1. tetragonal Pb2NbTiO6 (space group P4/mmm, tetragonal), biaxial ε∥ = +1.2%, (110) plane: DFT-PBEsol energy difference ΔE with respect to the unstrained lattice 3.035 meV per atom, mean biaxial stress (tension positive) 3.273 GPa
2. Ba4GaTaO8 (space group C2/m), +2.4% uniaxial strain along [100]: MACE-MPA-0 (machine-learned potential) energy difference ΔE with respect to the unstrained lattice 3.427 meV per atom, uniaxial stress (tension positive) 2.716 GPa
3. orthorhombic ordered Sn0.125Si0.875 (space group Amm2, orthorhombic), biaxial ε∥ = -1%, (001) plane: LAK energy difference ΔE with respect to the unstrained lattice 2.417 meV per atom, mean biaxial stress (tension positive) -1.704 GPa
4. orthorhombic W2MoO9 (space group Cmmm, orthorhombic), uniaxial ε_[010] = +1.5%, ε⊥ = 0: DFT-PBE energy difference ΔE with respect to the unstrained lattice 3.476 meV per atom, uniaxial stress (tension positive) 5.168 GPa